Calculations on V_O–N complex near the a-La2O3/a-SiO2 interface (within non-crystalline La2O3, 1.8 Å from interface no. 1) with hybrid DFT (HSE06) (remark: one site in one model; a metastable level; includes a wider rearrangement of the stack; this method missed its lab check) yield an ε(+2/+1) − E_VBM, a-La2O3 of 2.29 eV and an ε(+1/0) − E_VBM, a-La2O3 of 3.07 eV.